Computed values

Task: estimate the PBEsol result for the band of the antisymmetric C-H stretch of CH3 bonded to C (the lower in wavenumber of 2 such; 2 modes per cell) at the reacting site after the step O-H* + Hf(MeCp)2Me(OMe) → O-Hf(MeCp)2(OMe)* + CH4 on α-cristobalite SiO2(101) with 4.9 single silanols per nm² (1.6 nm² cell) (remark: the product may have lower forms).
Answer: mean internuclear distance r of the bonds taking part in the stretch 1.103 Å